α-LiGaO2 (R-3m) was studied in DFT (r2SCAN), where its minimum Ga–O interatomic distance equals 2.00 Å and its minimum Li–O interatomic distance equals 2.14 Å.
K3BiO4 (P-1) was studied in DFT (r2SCAN), where its minimum Bi–O interatomic distance equals 2.01 Å and its minimum K–O interatomic distance equals 2.61 Å.
Sr2CaRhO6 (P21/c) was studied in DFT (r2SCAN), where its minimum Rh–O interatomic distance equals 1.92 Å, its minimum Ca–O interatomic distance equals 2.26 Å and its minimum Sr–O interatomic distance equals 2.52 Å.
Sr4V3O10 (Immm) was studied in r²SCAN+U, where its minimum V–O interatomic distance equals 1.86 Å and its minimum Sr–O interatomic distance equals 2.51 Å.
Within DFT (r2SCAN), palladium diphosphide (C2/c) is found to have a distance between nearest phosphorus atoms of 2.21 Å and a minimum Pd–P interatomic distance of 2.35 Å.
Within r²SCAN+U, FeTiTaO6 (P42nm) is found to have a minimum Ti–O interatomic distance of 1.96 Å, a minimum Ta–O interatomic distance of 1.97 Å and a minimum Fe–O interatomic distance of 2.01 Å.
Within DFT (r2SCAN), RbNd2CuS4 (Cmcm) is found to have a minimum Cu–S interatomic distance of 2.34 Å, a minimum Nd–S interatomic distance of 2.78 Å and a minimum Rb–S interatomic distance of 3.28 Å.
Within DFT (r2SCAN), Sc3Zr5N8 (R-3m) is found to have a minimum Sc–N interatomic distance of 2.27 Å and a minimum Zr–N interatomic distance of 2.28 Å.
BaGd2PdO5 (P4/mbm) was studied in DFT (r2SCAN), where its minimum Pd–O interatomic distance equals 2.00 Å, its minimum Gd–O interatomic distance equals 2.25 Å and its minimum Ba–O interatomic distance equals 2.94 Å.
LiSr2ReO6 (I4/m) was studied in DFT (r2SCAN), where its minimum Re–O interatomic distance equals 1.87 Å, its minimum Li–O interatomic distance equals 2.09 Å and its minimum Sr–O interatomic distance equals 2.59 Å.
Within DFT (r2SCAN), Tl2SnF6 (P-3m1) is found to have a minimum Sn–F interatomic distance of 1.98 Å and a minimum Tl–F interatomic distance of 2.87 Å.
Within r²SCAN+U, Na14Mn2O9 (P-3) is found to have a minimum Mn–O interatomic distance of 2.08 Å and a minimum Na–O interatomic distance of 2.30 Å.
HfTiS6 (Pm) was studied in r²SCAN+rVV10, where its distance between nearest sulfur atoms equals 2.03 Å, its minimum Ti–S interatomic distance equals 2.49 Å and its minimum Hf–S interatomic distance equals 2.55 Å.
GdOF (R-3m) was studied in DFT (r2SCAN), where its minimum Gd–O interatomic distance equals 2.30 Å and its minimum Gd–F interatomic distance equals 2.47 Å.
Within r²SCAN+U, Ca2FeAlO5 (Ima2) is found to have a minimum Al–O interatomic distance of 1.74 Å, a minimum Fe–O interatomic distance of 1.95 Å and a minimum Ca–O interatomic distance of 2.30 Å.
ScB2C2 (Pbam) was studied in DFT (r2SCAN), where its distance between nearest carbon atoms equals 1.45 Å, its minimum B–C interatomic distance equals 1.54 Å and its minimum Sc–C interatomic distance equals 2.42 Å.
Within DFT (r2SCAN), titanium iodate (P-1) is found to have a minimum I–O interatomic distance of 1.77 Å and a minimum Ti–O interatomic distance of 1.92 Å.
Ga4BiAs3 (P-43m) was studied in r²SCAN+rVV10, where its minimum Ga–As interatomic distance equals 2.48 Å and its minimum Ga–Bi interatomic distance equals 2.63 Å.
SrAl2SiO3N2 (P212121) was studied in DFT (r2SCAN), where its minimum Si–O interatomic distance equals 1.66 Å, its minimum Si–N interatomic distance equals 1.72 Å, its minimum Al–O interatomic distance equals 1.74 Å and its minimum Sr–O interatomic distance equals 2.50 Å.
Within DFT (r2SCAN), CuNbF6 (Fm-3m) is found to have a minimum Nb–F interatomic distance of 1.92 Å and a minimum Cu–F interatomic distance of 2.15 Å.
Ca2La3Sb3O14 (R-3m) was studied in DFT (r2SCAN), where its minimum Sb–O interatomic distance equals 1.95 Å, its minimum Ca–O interatomic distance equals 2.22 Å and its minimum La–O interatomic distance equals 2.35 Å.
Within DFT (r2SCAN), cupric tungstate (P-1) is found to have a minimum W–O interatomic distance of 1.74 Å and a minimum Cu–O interatomic distance of 1.91 Å.
BiF4 (I4/mmm) was studied in r²SCAN+rVV10, where its minimum Bi–F interatomic distance equals 2.13 Å.
Er(OH)2Cl (P21/m) was studied in r²SCAN+rVV10, where its minimum O–H interatomic distance equals 0.97 Å, its minimum Er–O interatomic distance equals 2.29 Å and its minimum H–Cl interatomic distance equals 2.45 Å.